formula  symmetry  case  theory  remark  ballistic-limit conductance (chemical potential shift Δμ = -0.2 eV) [G₀]  ballistic-limit conductance (chemical potential shift Δμ = -0.1 eV) [G₀]  ballistic-limit conductance (chemical potential shift Δμ = +0.1 eV) [G₀]  ballistic-limit conductance (chemical potential shift Δμ = +0.2 eV) [G₀]
titanium nitride (TiN)  Fm-3m, no. 225  freestanding nanowire (growth direction [111], diameter 0.63 nm), 24-atom Ti12N12 repeat unit, axial transport at 300 K  r²SCAN  not checked against measurements; magnetic here, unlike the bulk, perhaps spuriously; another spin state competes  1.24  1.23  2.06  2.16